MnCoAl5 (P4/mmm); DFT (r2SCAN); volumetric mass density 4.01 g/cc; energy above the lowest-energy combination of other phases 47 meV/atom; E_coh 3.98 eV/atom; density of states at the Fermi level 0.28 per eV per atom
scandium gallium oxide (ScGaO3) (C2/m); DFT (r2SCAN); volumetric mass density 4.59 g/cc; energy above the lowest-energy combination of other phases 0 meV/atom; E_coh 6.05 eV/atom
LaPd8Cu4 intermetallic (I4/mmm); DFT (r2SCAN); volumetric mass density 10.44 g/cc; energy above the lowest-energy combination of other phases -2 meV/atom; E_coh 4.37 eV/atom; density of states at the Fermi level 0.37 per eV per atom
hafnium zirconium nitride (Hf3ZrN4) (P63/mmc); DFT (r2SCAN); volumetric mass density 12.08 g/cc; energy above the lowest-energy combination of other phases 30 meV/atom; E_coh 7.41 eV/atom; density of states at the Fermi level 0.21 per eV per atom
Li13Ag3 intermetallic (Amm2); DFT (r2SCAN); volumetric mass density 2.41 g/cc; energy above the lowest-energy combination of other phases 14 meV/atom; E_coh 1.89 eV/atom; density of states at the Fermi level 0.39 per eV per atom
lanthanum bismuth oxide (La2Bi2O7) (Fd-3m); DFT (r2SCAN); volumetric mass density 7.70 g/cc; energy above the lowest-energy combination of other phases 59 meV/atom; E_coh 5.23 eV/atom; density of states at the Fermi level 0.49 per eV per atom
cesium iridium phosphide (CsIr2P2) (I4/mmm); DFT (r2SCAN); volumetric mass density 8.56 g/cc; E_coh 5.10 eV/atom; density of states at the Fermi level 0.218 per eV per atom
NpRh4Zn3 intermetallic (P4/mmm); DFT (r2SCAN); volumetric mass density 11.80 g/cc; energy above the lowest-energy combination of other phases 0 meV/atom; E_coh 4.37 eV/atom; density of states at the Fermi level 0.54 per eV per atom
Y2V2O7 (Fd-3m); DFT (r2SCAN); volumetric mass density 5.21 g/cc; energy above the lowest-energy combination of other phases 49 meV/atom; E_coh 6.65 eV/atom; density of states at the Fermi level 0.09 per eV per atom
magnesium dodecaboride (Fm-3m); DFT (r2SCAN); volumetric mass density 2.50 g/cc; energy above the lowest-energy combination of other phases 90 meV/atom; E_coh 5.86 eV/atom; vs experiment: MgB12 (phase not stated): density = 2.46 g/cm³ (293 K)
tetraboron carbide (Cm); DFT (r2SCAN); volumetric mass density 2.54 g/cc; energy above the lowest-energy combination of other phases -41 meV/atom; E_coh 6.58 eV/atom; vs experiment: B4C (R-3m): density = 2.52 g/cm³ (pore-free), cohesive energy = 3020 kJ/mol, or 6.26 eV per atom
CaAu6Bi2 intermetallic (P3m1); DFT (r2SCAN); volumetric mass density 14.14 g/cc; energy above the lowest-energy combination of other phases 28 meV/atom; E_coh 3.29 eV/atom; density of states at the Fermi level 0.29 per eV per atom
tin silicide (SnSi3) (P-4m2); DFT (r2SCAN); volumetric mass density 3.60 g/cc; energy above the lowest-energy combination of other phases 126 meV/atom; E_coh 4.19 eV/atom
A15 Zr3Au; DFT (r2SCAN); volumetric mass density 9.36 g/cc; energy above the lowest-energy combination of other phases -33 meV/atom; E_coh 5.48 eV/atom; density of states at the Fermi level 0.93 per eV per atom
Ge5As2Te8 (P-3m1); r2SCAN+D4; volumetric mass density 6.30 g/cc; energy above the lowest-energy combination of other phases 46 meV/atom; vs experiment: density = 6.2 g/cm³ (trigonal, direct measurement)
indium aluminum phosphide (In2AlP3) (I-4m2); DFT (r2SCAN); volumetric mass density 4.06 g/cc; energy above the lowest-energy combination of other phases 15 meV/atom; E_coh 3.58 eV/atom
Ag6InF12 (R-3); DFT (r2SCAN); volumetric mass density 5.83 g/cc; energy above the lowest-energy combination of other phases 9 meV/atom; E_coh 3.16 eV/atom
tantalum antimonide (Ta5Sb4) (I4/m); r2SCAN+rVV10; volumetric mass density 12.35 g/cc; energy above the lowest-energy combination of other phases -28 meV/atom; E_coh 6.10 eV/atom; density of states at the Fermi level 0.39 per eV per atom
D024 HfPt3; DFT (r2SCAN); volumetric mass density 19.70 g/cc; energy above the lowest-energy combination of other phases -148 meV/atom; E_coh 7.00 eV/atom; density of states at the Fermi level 0.09 per eV per atom
Sc3Sb2S (P-3m1); DFT (r2SCAN); volumetric mass density 5.01 g/cc; energy above the lowest-energy combination of other phases 63 meV/atom; E_coh 4.75 eV/atom; density of states at the Fermi level 0.32 per eV per atom
strontium magnesium oxide (SrMg2O3) (Immm), spin-restricted; DFT (r2SCAN); volumetric mass density 4.19 g/cc; E_coh 5.20 eV/atom
copper mercury aluminum sulfide (CuHg2AlS4) (I-42m); r2SCAN+rVV10; volumetric mass density 5.97 g/cc; energy above the lowest-energy combination of other phases 36 meV/atom; E_coh 3.27 eV/atom
Ti3MoGa2 (Cmmm); DFT (r2SCAN); volumetric mass density 6.73 g/cc; energy above the lowest-energy combination of other phases -28 meV/atom; E_coh 4.71 eV/atom; density of states at the Fermi level 0.29 per eV per atom
AgC3N4H2 (Pna21); DFT (r2SCAN); volumetric mass density 2.88 g/cc; energy above the lowest-energy combination of other phases 355 meV/atom; E_coh 4.70 eV/atom
LiGe3SbTe5 (R3m); DFT (r2SCAN); volumetric mass density 5.82 g/cc; E_coh 2.92 eV/atom
Ti4VGe3 (I4/mcm); DFT (r2SCAN); volumetric mass density 6.20 g/cc; energy above the lowest-energy combination of other phases 20 meV/atom; E_coh 5.08 eV/atom; density of states at the Fermi level 0.54 per eV per atom
MoRh5 intermetallic (P-62m); DFT (r2SCAN); volumetric mass density 12.14 g/cc; energy above the lowest-energy combination of other phases 16 meV/atom; E_coh 5.64 eV/atom; density of states at the Fermi level 1.06 per eV per atom
potassium lithium titanium fluoride (KLiTiF6) (P312); DFT (r2SCAN); volumetric mass density 2.60 g/cc; energy above the lowest-energy combination of other phases 8 meV/atom; E_coh 4.89 eV/atom
indium aluminum arsenide (InAl7As8) (F-43m); DFT (r2SCAN); volumetric mass density 3.98 g/cc; energy above the lowest-energy combination of other phases 9 meV/atom; E_coh 3.74 eV/atom
AgAlSiSe4 (I-4); r2SCAN+rVV10; volumetric mass density 4.55 g/cc; energy above the lowest-energy combination of other phases 6 meV/atom; E_coh 3.84 eV/atom
barium yttrium copper telluride (BaYCuTe3) (Cmcm); r2SCAN+rVV10; volumetric mass density 6.03 g/cc; energy above the lowest-energy combination of other phases -35 meV/atom; E_coh 4.52 eV/atom
Nb2CP MAX phase; DFT (r2SCAN); volumetric mass density 6.96 g/cc; energy above the lowest-energy combination of other phases 11 meV/atom; E_coh 6.85 eV/atom; density of states at the Fermi level 0.33 per eV per atom; vs experiment: density = 7.09 g/cm³ (theoretical density from lattice parameters)